{"compound": "NbOI2 monolayer (NbOI2 structure type)", "system": "in a form with no polar shift, on its own relaxed lattice", "method": "PBEsol", "remark": "not checked against measurements", "total energy minus that of the polar form [meV per 8-atom cell]": 0.19}